Calculated properties

compound  space group  system  lab value  method  remark  result
γ-GaSe  R3m  sheet, 2 layers  GaSe (phase not stated): electron affinity 3.35 eV  LDA  -  electron affinity 4.37 eV
TiNbO4  Cmmm  (100) surface, 6.6 Å film  -  PBEsol  -  work function 4.72 eV
TiWC2  #166  B substitutional on C (B_C), 1 in 26  -  r2SCAN  -  density of states within about 0.4 eV of the Fermi level 0.316 states/eV per atom
Sc3TiN4  Pm-3m  neutral Sc-on-Ti antisite, 32-atom cell, from the pure elements  -  PET-OMat-S (machine-learned potential)  -  defect formation energy -0.67 eV
Ta3V2C5  #71  (001) face, 15.3 Å film  -  PBE  -  work function 4.19 eV
ordered Sc0.8In0.2N  #12  (100) face, 4.6 Å film  -  LDA  doubtful: it includes the strain energy of another functional's geometry  surface energy 3.53 J/m²
MgSb2O6  P42/mnm  neutral Sb-on-Mg antisite, 36-atom cell, from the pure elements  -  PBEsol  doubtful: it includes the strain energy of another functional's geometry  defect formation energy 6.61 eV
rocksalt zirconium mononitride  #225  (001) face, 9.2 Å film  -  MACE-MPA-0 (machine-learned potential)  -  surface energy 1.38 J/m²